Simulation summary

## BaNiAuP (space group P4/nmm)
DFT (PBEsol) results
V/N: 21 Å³/atom

## Sc4Ge2N (space group I4/mmm)
r²SCAN+D3(BJ) results
V/N: 18 Å³/atom